Computed values

Hf2MoRu (P4/mmm), Au incorporated on the Ru sublattice, 1 in 8 by DFT (r2SCAN) → density of states within about 0.4 eV of the Fermi level 0.819 states/eV per atom
Zr4GaPN2 (P-6m2), C incorporated on the N sublattice, 1 in 8 by DFT-PBEsol → density of states within about 0.4 eV of the Fermi level 0.269 states/eV per atom
W4Ag (I4/m), Mg substituting for Ag, 1 in 5 by DFT (LDA) → density of states within about 0.4 eV of the Fermi level 0.790 states/eV per atom
YIr2GaSi (P4/nmm), Lu incorporated on the Y sublattice, 1 in 8 by r2SCAN+SOC → density of states within about 0.4 eV of the Fermi level 0.448 states/eV per atom
NbReS4 (P-1) by DFT (r2SCAN) → density of states within about 0.4 eV of the Fermi level 0.303 states/eV per atom
VPt4 (C2/m), Mn incorporated on the vanadium sublattice, 1 in 6 by DFT (r2SCAN) (remark: doubtful) → density of states within about 0.4 eV of the Fermi level 1.055 states/eV per atom, spin polarisation near the Fermi level 11.71 %, net spin moment of the cell 2.522 μB, largest spin moment on one atom 4.025 μB
Zr3Zn3N (Fd-3m), Sn incorporated on the Zn sublattice (6-fold site), 1 in 12 by optB88-vdW → density of states within about 0.4 eV of the Fermi level 0.641 states/eV per atom
MoRuCoAl9 (P1), neutral Mo-on-Al antisite defect (site 3 of 5), 36-atom cell by DFT (r2SCAN) → density of states within about 0.4 eV of the Fermi level 0.307 states/eV per atom, spin polarisation near the Fermi level -16.85 %, net spin moment of the cell 3.678 μB, largest spin moment on one atom 1.320 μB
Mg5Rh6Bi (C2/m) by DFT-PBEsol → density of states within about 0.4 eV of the Fermi level 0.388 states/eV per atom
Pt4Ni3Pd3Cu2 (I4/mmm) by hybrid DFT (HSE06) → density of states within about 0.4 eV of the Fermi level 0.467 states/eV per atom, spin polarisation near the Fermi level -23.58 %, largest spin moment on one atom 1.370 μB
Ba8GaFe3Se4 (Cm) by DFT (r2SCAN) → density of states within about 0.4 eV of the Fermi level 0.579 states/eV per atom, spin polarisation near the Fermi level -16.60 %, largest spin moment on one atom 2.900 μB, energy of mixing from Ba2GaSe and Ba2FeSe in the Cmcm structure -15.75 meV/atom
Hf3Si (Pm-3n), Ge incorporated on the Si sublattice, 12.5% Ge by DFT (r2SCAN) → density of states within about 0.4 eV of the Fermi level 1.013 states/eV per atom
Mn4CrSe8 (R-3m) by DFT-PBEsol → density of states within about 0.4 eV of the Fermi level 0.564 states/eV per atom, spin polarisation near the Fermi level -17.72 %, largest spin moment on one atom 3.890 μB
Mg2Hf2Ti (I4/mmm), neutral H interstitial, 25-atom cell by DFT-PBEsol → density of states within about 0.4 eV of the Fermi level 0.704 states/eV per atom
NbTi5O12 (C2/m), neutral Ti vacancy (site 3 of 3), 36-atom cell by DFT (r2SCAN) → density of states within about 0.4 eV of the Fermi level 0.337 states/eV per atom
TaMn2Ga (P4/mmm), Li incorporated on the Ga sublattice, 1 in 8 by DFT (r2SCAN) → density of states within about 0.4 eV of the Fermi level 0.643 states/eV per atom, spin polarisation near the Fermi level -4.09 %, net spin moment of the cell 26.71 μB, largest spin moment on one atom 2.359 μB